Simulation summary

DFT-LDA gives WMoN2 (Pmm2, no. 25) a N(E) within ~0.4 eV of EF of 0.505 states/eV per atom.
GGA-PBEsol predicts that a substitutional tungsten impurity at the molybdenum site (site 2 of 2) in δ-molybdenum mononitride (P6_3mc, no. 186) (4.17% W doping) has a N(E) within ~0.4 eV of EF of 0.400 states/eV per atom.
GGA-PBEsol gives PdSe2 (palladium diselenide) (Pa-3, no. 205) a N(E) within ~0.4 eV of EF of 0.580 states/eV per atom.
GGA-PBEsol predicts that a substitutional chlorine impurity at the oxygen site (next to 2 Zr) in Ba2ZrNbO6 (P4/mmm, no. 123) (8.33% Cl doping) has a N(E) within ~0.4 eV of EF of 0.250 states/eV per atom.
r2SCAN+rVV10 gives WMoC (Pnc2, no. 30) a N(E) within ~0.4 eV of EF of 0.503 states/eV per atom.
vdW-DF2 gives the neutral yttrium vacancy in rock-salt yttrium antimonide (32 atoms per supercell) a N(E) within ~0.4 eV of EF of 0.282 states/eV per atom.
r2SCAN meta-GGA gives a neutral calcium antisite on the antimony site (site 1 of 3) in Ca2AuAgSb4 (P-4m2, no. 115) (32 atoms per supercell) a N(E) within ~0.4 eV of EF of 0.452 states/eV per atom.
optB88-vdW gives a substitutional niobium impurity at the titanium site in L10 titanium aluminide (substituted fraction x = 1/16) a N(E) within ~0.4 eV of EF of 0.818 states/eV per atom.